Computed values

Q: What does HSE06 at r2SCAN's lattice give for an aluminum–tungsten defect pair (AlIn–WIn) in bixbyite indium oxide (charge +3, C1 symmetry)?
A: The minimum Al-O bond distance at the defect site is 1.825 Å.